Calculations on the gas-phase dissociative ionization e⁻ + AlMe2(OCH2CF3) → AlMe(OCH2CF3)⁺ (rearranged) + CH3 + 2 e⁻ with CCSD(T)//ωB97X-D3(BJ) (remark: not checked against measurements) yield a thermodynamic energy threshold E<sub>thr</sub> at 0 K of 9.65 eV.
Calculations on the decomposition of adsorbed HCO to adsorbed CH and adsorbed O on silicon-terminated Mo<sub>3</sub>Si(110) with 17.7 preadsorbed silicon atoms per square nanometer (A = 1.35 nm²) with RPBE//rev-vdW-DF2 (remark: the surface itself rearranges; the search may have missed a lower arrangement of the layer) yield a reaction barrier measured from the adsorbed reactant of 0.59 eV and an E<sub>TS</sub>(covered) − E<sub>TS</sub>(clean), both relative to the gas phase of -0.19 eV.
Calculations on CH<sub>3</sub>NC(CH<sub>3</sub>)N* → CH<sub>3</sub>CNCH<sub>3</sub>* + N* on the Ni/Si-terminated NiSi(010) surface (lattice parameters b < a < c) with r²SCAN+rVV10//rev-vdW-DF2 (remark: the same calculation in rev-vdW-DF2 missed its lab check) yield a reaction barrier measured from the adsorbed reactant of 1.01 eV.
Calculations on one impact of a neutral 5 eV O atom on rearranged amorphous SiO<sub>2</sub> with F (normal incidence, impact line 0.56 Å from a F atom 1.4 Å below the top and 0.92 Å from a Si atom 2.3 Å below the top, slab at 0 K, at peak force on the projectile) with DFT-r2SCAN (remark: not checked against measurements; one trajectory, not a mean; a learned potential made the glass) yield a potential energy with respect to the substrate at rest and the projectile at infinite separation of 3.63 eV.